We ran r2SCAN+rVV10 on the band of the O-H stretch of weakly hydrogen-bonded OH bonded to Si (2 modes per cell) at the reacting site after the step O-H* + O-MoCl4* → (O)2MoCl3* + HCl (earlier: MoCl5 binds at O-H and loses Cl as HCl) on SiO<sub>2</sub> (amorphous, surface OH: 4.1 nm⁻²) (slab model with a cell area of 1.5 nm²) (remark: one small patch, and a learned potential made the glass; the product may have lower forms) and found that its d<sub>avg</sub> of the bonds involved in the stretching mode is 0.966 Å, its longitudinal Cartesian force constant between the bonded atoms is 47.1 eV/Å² and its d<sub>HB</sub>(H···Cl) is 2.41 Å.

When the band of the N-H stretch of weakly hydrogen-bonded NH bonded to two Si (one mode per cell) at the reacting site after the step N-H* + SiMe3(NMe2) → N-SiMe3* + HNMe2 on Si(100)-(2×1), with one NH2 and one H on each dimer, and every NH2 on the same side of the row (1.2 nm² cell) is calculated with rev-vdW-DF2 (remark: the product may have lower forms), the d<sub>avg</sub> of the bonds involved in the stretching mode is 1.033 Å.